Calculated properties

| crystal | space group | case | functional | lattice parameter a [Å] | lattice constant c [Å] | crystal density [g/cm³] | average nearest-neighbor distance ⟨d_NN⟩ [Å] | average nearest-neighbor distance at the 6-coordinate Ta site [Å] |
|---|---|---|---|---|---|---|---|---|
| trigonal VTa2N3 | P-3m1, #164 | at 1.5 GPa | GGA-PBEsol | 3.032 | 7.409 | 12.81 | 2.128 | 2.171 |